We ran r2SCAN with HSE06 band edges on a N self-interstitial (N_i) in AlN and found that its E_ZPL (hole capture, initial charge -1) is 2.81 eV, its Franck–Condon relaxation energy on hole trapping by the -1 charge state is 1.15 eV, its peak emission energy Eem for hole capture at charge -1 (if radiative) is 1.66 eV and its emission bandwidth at 300 K for hole capture by a center of charge -1 is 0.73 eV.
When a Se self-interstitial (Se_i) in wurtzite ZnSe is calculated with r2SCAN with HSE06 band edges, the ZPL (e⁻ capture at q = +1) is 1.96 eV, the lattice relaxation energy for electron capture by the +1 charge state is 0.29 eV, the mean phonon energy Eph for capture of an electron by the +1 charge state is 23 meV, the lower bound on the electron–phonon coupling strength (Huang–Rhys S) for electron capture at defect charge +1 is 12.5, the classical barrier height Eb for radiationless electron capture at defect charge +1 is 2.45 eV and the emission maximum assuming radiative electron capture by a center of charge +1 is 1.67 eV.
We ran r2SCAN with HSE06 band edges on a substitutional N impurity at the O site (N_O) in gurimite (V2Ba3O8) (multiplicity 6, Wyckoff letter c, fractional position 0, 0, 0.33) (remark: further charges may be stable) and found that its (0/-) acceptor level above the valence band is 2.34 eV and its (0/-) acceptor level below the conduction band is 3.04 eV.
When the Al-F pair (Al_Si–F_i) in low quartz (SiO2) is calculated with HSE06 (remark: Al_Si–F_i can rearrange into a lower defect; F_i can rearrange into a lower defect), the binding energy of the complex (EF = Ev + Eg/2, > 0 is attractive) is -1.04 eV and the binding energy of the complex (n-type limit, EF = Ec, > 0 is attractive) is -1.04 eV.